Computed values

H-terminated Ge(110) (one H per top Ge atom) with 0.7 HF per nm² adsorbed, removal of one surface atom as GeHF(g), A = 1.36 nm² per surface cell
functional: HSE06//r2SCAN+rVV10
remark: not checked against measurements; a rebuilt layer, which a real surface needn't reach; an upper bound
lowest removal energy found among the sites, with any ligands supplied by the surface: 3.32 eV